Computed values

[HSE06] Ti₄ZnN₂ [No. 63], neutral N-site vacancy (V_N), 42 atoms/cell: mean density of states in a window of roughly ±0.4 eV centred on EF = 0.355 states/eV per atom
[HLE17] K₂CuCoH₆ [No. 164], (11-20) surface, thickness t = 8.3 Å: calculated electronic band gap = 1.64 eV
[HSE06+D3(BJ)] 2H-MoSe₂, vanadium substitutional on Mo, 12.5% V doping (remark: doubtful): calculated largest gap near EF = 0.792 eV, total magnetic moment per cell = 0.500 Bohr magnetons, max. atomic spin moment ms = 0.755 Bohr magnetons; vs observed: MoSe2 (P63/mmc): band gap 1.1 eV (n-type)
[GW (G0W0@r2SCAN)] ZnInGaSe3Te [P1], neutral Te-on-Se antisite (site 3 of 3), 35-atom cell: calculated largest gap near EF = 2.040 eV, calculated ε(lowest unoccupied) − ε(highest occupied) = 2.040 eV
[HSE06] BaHAt [No. 129], (100) surface, thickness t = 14.2 Å: E_vac − E_CBM = 1.44 eV
[HSE06+D3(BJ)] monoclinic TaTe₂ [No. 12], Sb substitutional on Te (Sb_Te) (site 3 of 3), 1/18 substitution: ΔE_sub = 0.90 eV
[r2SCAN] Nb4Mo2SiGe3 [Amm2]: ΔEf = -0.40 eV/atom
[PET-MAD-S 1.6 (machine-learned potential)] MgSc₂Au₄Al [No. 166], neutral Mg-site vacancy (V_Mg), 32-atom supercell, referenced to the pure elements: E_f = 1.78 eV
[vdW-DF2] Sr2PbGe2 [Cmmm], neutral O interstitial, 30-atom cell, from the pure elements (remark: doubtful: it includes the strain energy of another functional's geometry): E_f = -3.80 eV
[r2SCAN] Sc₃CuO [No. 63], (110) surface, thickness t = 9.4 Å: average nearest-neighbor distance = 2.267 Å, film thickness t from the outermost nuclear positions = 8.250 Å, shortest interatomic distance = 2.089 Å
[HSE06] RhPdBi₄ [No. 123], Pb substitutional on Bi (Pb_Bi), 1/16 substitution: mean density of states in a window of roughly ±0.4 eV centred on EF = 0.416 states/eV per atom
[HSE12s] zeta′-Au₅Sn: mean density of states in a window of roughly ±0.4 eV centred on EF = 0.220 states/eV per atom
[optB88-vdW] WMoGe2 [P-6m2], (11-20) surface, 9.5 Å film: work function Φ = 4.37 eV
[r2SCAN] Ga5AlAsSb5 [Pm]: a = 7.426 Å, cell length b = 4.290 Å, lattice constant c = 10.51 Å
[PET-OMat-S (machine-learned potential)] SrZrPI [No. 160], (11-20) surface, thickness t = 8.1 Å: specific surface energy = 0.52 J m-2
[vdW-DF2] BaPdAs, slab cut parallel to the (11-20) plane, thickness ≈ 9 Å, Co substituted for the outermost Pd: work function Φ = 3.55 eV
[LDA] Mg₁₂Zn₂InGa₃ [No. 174]: ΔEf = -0.13 eV/atom
[r2SCAN+SOC] La2Pt2Au [P4/mbm], neutral Au-on-La antisite, 30-atom cell, from the pure elements (remark: doubtful: it includes the strain energy of another functional's geometry): E_f = 2.69 eV
[PET-OMat-S (machine-learned potential)] Ti₂TaRu₆Al₃ [No. 164], (10-10) surface, thickness t = 11.1 Å: specific surface energy = 2.64 J m-2
[PBEsol] Ta2WPt [Ama2]: ΔEf = -0.29 eV/atom
[r2SCAN] Ba₂AuN₂ [No. 15], (010) surface, thickness t = 4.3 Å: ionization energy = 1.66 eV
[r2SCAN] Pd₄Ag₃Ga [No. 139], (100) surface, thickness t = 4.2 Å: mean density of states in a window of roughly ±0.2 eV centred on EF = 0.177 states/eV per atom
[r2SCAN] Pt₂S₃Se, Te substitutional on S (Te_S) (site 1 of 3) in a sheet, 16.7% Te doping (remark: doubtful): ionization energy = 5.69 eV
[PBEsol+DMFT] MnCo₂Pt₅ [No. 42]: largest long-lived d-shell local moment in the paramagnetic state = 3.966 Bohr magnetons, largest instantaneous d-shell magnetic moment = 4.072 Bohr magnetons